DFT results

HSE06 (relaxed in HSE06) gives amorphous InGaZnO4 (quenching rate = 270 K/ps) with one O atom replaced by F (O site originally coordinated by Ga (1.84 Å), two Zn (2.05 and 2.18 Å) and In (2.14 Å)) (remark: a learned potential made the glass; not checked against measurements; one site in one model) an energy of the oxygen vacancy filling reaction with half a molecule of F2 (defect charge 0 unfilled and +1 filled, Fermi level at the conduction band minimum, negative if favoured) of -4.32 eV and an energy of the oxygen vacancy filling reaction with half a molecule of F2 (defect charge +2 unfilled and +1 filled, Fermi level at the conduction band minimum, negative if favoured) of -5.56 eV.